Simulation summary

r²SCAN+rVV10 run on La6TeSe2S3 (C2/m) finished: interband ε2 (3 eV) = 3.0, interband ε2 (5 eV) = 7.0
r2SCAN meta-GGA run on Al1 Au1 In1 (No. 129) finished: interband ε2 (3 eV) = 18, interband ε2 (5 eV) = 4.5
r2SCAN meta-GGA run on Be1 Co1 Pt4 (No. 123) finished: interband ε2 (3 eV) = 12, interband ε2 (5 eV) = 6.4
r2SCAN meta-GGA run on Au1 Mg4 Pt3 (No. 166) finished: interband ε2 (3 eV) = 6.1, interband ε2 (5 eV) = 3.6
r2SCAN meta-GGA run on Ni2 Y1 Zn5 (No. 71) finished: interband ε2 (3 eV) = 12, interband ε2 (5 eV) = 6.1
r2SCAN meta-GGA run on Pt1 Si1 Sr1 (No. 198) finished: interband ε2 (0.5 eV) = 16, interband ε2 (0.75 eV) = 21, interband ε2 (1 eV) = 27, interband ε2 (1.25 eV) = 24, interband ε2 (1.5 eV) = 18, interband ε2 (2 eV) = 18
r2SCAN meta-GGA run on KC8 (Fddd) finished: interband ε2 (0.5 eV) = 15, interband ε2 (0.75 eV) = 3.5, interband ε2 (1 eV) = 1.5, interband ε2 (1.25 eV) = 0.85, interband ε2 (1.5 eV) = 0.45, interband ε2 (2 eV) = 0.24
r2SCAN meta-GGA run on Cu2 Fe1 Rh1 (No. 119) finished: interband ε2 (0.5 eV) = 26, interband ε2 (0.75 eV) = 23, interband ε2 (1 eV) = 30, interband ε2 (1.25 eV) = 35, interband ε2 (1.5 eV) = 35, interband ε2 (2 eV) = 25
r²SCAN+rVV10 run on Au2 Ba3 Bi2 (No. 12) finished: interband ε2 (0.5 eV) = 13, interband ε2 (0.75 eV) = 6.0, interband ε2 (1 eV) = 10, interband ε2 (1.25 eV) = 11, interband ε2 (1.5 eV) = 9.4, interband ε2 (2 eV) = 9.0
r2SCAN meta-GGA run on Nb4BBi2 (I4/m) finished: interband ε2 (3 eV) = 17, interband ε2 (5 eV) = 13
r2SCAN meta-GGA run on La2 Pd1 Rh4 Sb3 (No. 115) finished: interband ε2 (3 eV) = 12, interband ε2 (5 eV) = 8.0
r2SCAN meta-GGA run on ZrPdCuAl (P-6m2) finished: interband ε2 (3 eV) = 16, interband ε2 (5 eV) = 9.2
r2SCAN meta-GGA run on Ta3InC2 (P63/mmc) finished: interband ε2 (3 eV) = 15, interband ε2 (5 eV) = 12
r2SCAN meta-GGA run on Hf5 Ru6 Ta1 (No. 71) finished: interband ε2 (3 eV) = 20, interband ε2 (5 eV) = 14
r2SCAN meta-GGA run on Ga3 Ni1 Ru2 Sc3 (No. 189) finished: interband ε2 (3 eV) = 15, interband ε2 (5 eV) = 9.0
r2SCAN meta-GGA run on Al3 La3 Sn2 (No. 63) finished: interband ε2 (3 eV) = 14, interband ε2 (5 eV) = 8.3
r2SCAN meta-GGA run on Co5 Sc1 Ti4 (No. 123) finished: interband ε2 (3 eV) = 26, interband ε2 (5 eV) = 9.2
r2SCAN meta-GGA run on N1 P2 V6 (No. 12) finished: interband ε2 (3 eV) = 17, interband ε2 (5 eV) = 9.6
r2SCAN meta-GGA run on P3 Sc8 Se1 Te4 (No. 166) finished: interband ε2 (0.5 eV) = 21, interband ε2 (0.75 eV) = 8.9, interband ε2 (1 eV) = 5.1, interband ε2 (1.25 eV) = 5.4, interband ε2 (1.5 eV) = 9.2, interband ε2 (2 eV) = 8.8
r2SCAN meta-GGA run on C1 Ni1 Ti2 (No. 63) finished: interband ε2 (3 eV) = 16, interband ε2 (5 eV) = 11
r2SCAN meta-GGA run on ScPtGe (Pnma) finished: interband ε2 (3 eV) = 13, interband ε2 (5 eV) = 9.9
r2SCAN meta-GGA run on Ag7 Al5 Ba1 (No. 44) finished: interband ε2 (3 eV) = 10, interband ε2 (5 eV) = 4.7
r2SCAN meta-GGA run on C3 Mo2 Sc1 Zr1 (No. 8) finished: interband ε2 (3 eV) = 13, interband ε2 (5 eV) = 9.8
r²SCAN+rVV10 run on As1 Y2 (No. 63) finished: interband ε2 (0.5 eV) = 30, interband ε2 (0.75 eV) = 31, interband ε2 (1 eV) = 25, interband ε2 (1.25 eV) = 20, interband ε2 (1.5 eV) = 14, interband ε2 (2 eV) = 11